Task: estimate the rigid-ion Morse (force field) result for a (100) slab of Li2MgZrO4 (space group No. 119) (8.4 Å slab).
Answer: surface energy γ 1.4 J/m2

Task: estimate the PBEsol result for ordered HgTe0.5Se0.5 (space group No. 115).
Answer: bulk modulus B0 46 GPa

Q: What does PBE give for a (110) slab of ordered Sn0.5Si0.5O2 (space group No. 141) (7.0 Å slab)?
A: The calculated minimum direct band gap is 1.676 eV.

Task: estimate the PET-MAD-S 1.6 (machine-learned potential) result for a (100) slab of KO3Cl (space group No. 62) (6.9 Å slab).
Answer: surface energy γ 0.1 J/m2

Q: What does LDA give for a (11-20) slab of InGaMgO4 (space group No. 160) (8.3 Å slab)?
A: The average nearest-neighbor distance ⟨dNN⟩ is 1.937 Å, the separation of the film's two opposite outermost atomic planes is 6.853 Å and the shortest interatomic contact is 1.836 Å.

Task: estimate the HSE06@PBE result for the (010) surface of CdZnSe2 (space group Pmc21) (14.4 Å film).
Answer: VBM depth below vacuum 6.2 eV

Task: estimate the LDA result for a neutral Te vacancy (next to 3 Cd and 1 Hg) in CdHgTe2 (space group P3m1) (36-atom cell, from the pure elements) (remark: doubtful: it includes the strain energy of another functional's geometry).
Answer: E_form 3.0 eV

Task: estimate the r²SCAN+rVV10 result for a (001) slab of Al2Cu (space group No. 12) (18.0 Å slab).
Answer: density of electronic states g(E) within roughly 0.2 eV on either side of the Fermi level 0.329 states/eV per atom

Task: estimate the PET-OMat-S (machine-learned potential) result for Cd5ZnP2BiAs (space group No. 38).
Answer: volume 27 Å^3/atom

Task: estimate the TPSS result for Na4Bi3SbSe8 (space group No. 166) (remark: doubtful: it includes the strain energy of another functional's geometry).
Answer: ΔH_mix relative to NaBiSe2 (Fd-3m) and NaSbSe2 (Fd-3m) 0.791 meV atom⁻¹

Task: estimate the PBE+D3 result for Al3Ag (space group Pm-3m).
Answer: density of electronic states g(E) within roughly 0.2 eV on either side of the Fermi level 0.336 states/eV per atom and Fermi-surface average of vF 13.13 10⁵ m/s

Task: estimate the PBE result for a (11-20) slab of CoTe (space group No. 194) (3.9 Å slab).
Answer: density of electronic states g(E) within roughly 0.4 eV on either side of the Fermi level 0.878 states/eV per atom

Task: estimate the r²SCAN+D3(BJ)-ATM result for a (110) slab of ordered Sc0.5Al0.5N (space group No. 123) (10.7 Å slab).
Answer: surface energy γ 1.3 J/m2

Q: What does PBE+D3(BJ) give for the (110) surface of zinc-blende InP (space group F-43m) (4.2 Å film)?
A: The calculated minimum direct band gap is 1.854 eV.
In experiments on bulk InP (zincblende, F-43m), the band gap is 1.34 eV (300 K, direct).

Task: estimate the PBEsol result for Al7InP2As2Sb4 (space group Cm).
Answer: average distance between In and its 4 nearest neighbours 2.656 Å and average distance between Al and its 4 nearest neighbours 2.551 Å

Task: estimate the r2SCAN result for Ga3Al2As4Sb (space group No. 44).
Answer: calculated minimum direct band gap 0.800 eV

Q: What does PBE give for PdNiGe2 (space group No. 31)?
A: The volume is 15 Å^3/atom.

Task: estimate the LDA result for InGaAlBSb4 (space group No. 8).
Answer: density of electronic states g(E) within roughly 0.2 eV on either side of the Fermi level 0.089 states/eV per atom

Task: estimate the rev-vdW-DF2 result for Ge at the Sb position (GeSb) in paraelectric SbSI (space group No. 62) (site fraction 1/8) (remark: doubtful: the moment doesn't fit the electron count, so bands are partly filled on this k-mesh).
Answer: net magnetic moment of the simulation cell (spin only) 0.666 μ_B and maximum atom-resolved spin moment 0.112 μ_B

Q: What does PBEsol give for the (001) surface of Zr3CN2 (space group I4/mmm) (20.9 Å film)?
A: The density of electronic states g(E) within roughly 0.2 eV on either side of the Fermi level is 0.256 states/eV per atom.

Task: estimate the HSEsol result for a (10-10) slab of 4H-ZnS (16.7 Å slab).
Answer: VBM depth below vacuum 6.5 eV
Experiment gives ZnS (phase not stated) an ionisation energy of 7.5 eV (photothreshold).

Task: estimate the MACE-MPA-0 (machine-learned potential) result for the (010) surface of SiGe2N4 (space group P21/m) (7.6 Å film).
Answer: surface energy γ 2.0 J/m2

Task: estimate the PET-OMat-S (machine-learned potential) result for Mo at the Hf position (MoHf) in ordered Hf0.25Ti0.75 (space group No. 123) (site fraction 1/8).
Answer: ΔE_sub 0.1 eV

Task: estimate the PBEsol result for a (111) film of CoSi2 (about 12 Å thick).
Answer: E_vac − EF 5.1 eV

Q: What does GFN1-xTB (tight binding) give for rock-salt AgBr (space group Fm-3m)?
A: The G_VRH is 10.84 GPa, the E_VRH is 30.51 GPa, the C11 is 85.37 GPa, the C12 is 39.50 GPa, the C44 is 6.22 GPa and the Poisson's ratio (Voigt–Reuss–Hill average) is 0.407.
Experimentally, it has a shear modulus of 8.78 GPa (rock salt, single crystal, 300 K, Hill average of measured single-crystal constants, ultrasonic pulse), a Young's modulus of 25.3 GPa, a C11 of 56.3 GPa (cubic, single crystal, 298 K), a C12 of 33 GPa (single crystal, 293 K, ultrasonic), a C44 of 7.2 GPa (single crystal, 293 K, ultrasonic) and a Poisson's ratio of 0.398 (rock salt, 298 K, Hill average of single-crystal constants, ultrasonic pulse).

Task: estimate the LAK result for a neutral Re vacancy defect (VRe) in cubic ReO3 (supercell of 32 atoms, under rhenium-rich conditions) (remark: doubtful: it includes the strain energy of another functional's geometry).
Answer: E_form 12.7 eV

Task: estimate the HSE06@PBE result for Zn3S2Se (space group Cc).
Answer: calculated band gap 3.2 eV

Task: estimate the r2SCAN result for a neutral Ga vacancy defect (VGa) in GaSnTe2 (space group No. 123) (32-atom host supercell).
Answer: density of electronic states g(E) within roughly 0.4 eV on either side of the Fermi level 0.433 states/eV per atom

Task: estimate the AM05 result for a (110) slab of SiSe2 (space group No. 122) (6.0 Å slab).
Answer: VBM depth below vacuum 6.1 eV

Task: estimate the PBEsol result for a (001) slab of FeB (space group No. 62) (7.9 Å slab).
Answer: magnetic moment 0.8 μB/atom

Task: estimate the r2SCAN result for a (0001) slab of β-Sn3N4 (space group No. 176) (5.2 Å slab).
Answer: average nearest-neighbor distance ⟨dNN⟩ 2.005 Å, separation of the film's two opposite outermost atomic planes 4.614 Å and shortest interatomic contact 1.941 Å

Task: estimate the TPSS result for Bi at the Sn position (BiSn) in delta-AuSn (site fraction 1/16) (remark: doubtful).
Answer: density of electronic states g(E) within roughly 0.4 eV on either side of the Fermi level 0.344 states/eV per atom